DFT results

Calculations on bis(acetylacetonato)dicarbonylruthenium adsorbed on amorphous SiO2 surface bearing 4.1 OH groups per nm² (1.45 nm² cell) with r2SCAN+rVV10 (remark: one patch of a glass that a learned potential made; the slab has a lower form) yield a μ_cell(after adsorption) − μ_cell(before adsorption), positive for the positive end outward of 0.03 e Å, a ΔZPE for adsorption of 0.06 eV and a ΔS_ads (harmonic, 250 °C, 1 bar) of -242 J/(mol K).